{"compound": "AlGaAg2O4", "space_group": "P-3m1", "system": "temperature: 300, carriers: holes, doping: 19", "method": "r²SCAN", "longitudinal modulus, as AMSET was given it [GPa]": 240}